{"compound": "rhombohedral P2 Sb1 Sn4", "space_group": "No. 166", "method": "PBEsol", "a-axis lattice constant [Å]": 4.069, "cell parameter along the c axis [Å]": 35.94, "density [g/cc]": 6.366, "mean nearest-neighbour (NN) spacing [Å]": 2.800, "shortest interatomic distance d_min [Å]": 2.704}
{"compound": "Pt1 S1 Se1", "system": "substitutional tellurium on the selenium site (TeSe) (site 3 of 4) in a sheet, 1 out of 12", "method": "HISS", "calculated maximum bandgap in the neighbourhood of the Fermi energy [eV]": 2.319, "calculated energy of the lowest unoccupied state relative to the highest occupied state [eV]": 2.319}
{"compound": "trigonal Al1 Cu2", "space_group": "No. 164", "system": "(11-20) facet, 8.2 Å slab", "method": "r2SCAN", "electron work function [eV]": 4.72}
{"compound": "Pd3AuSn", "space_group": "C2/c", "system": "(001) surface, 4.6 Å film", "method": "PBEsol", "electron work function [eV]": 5.03}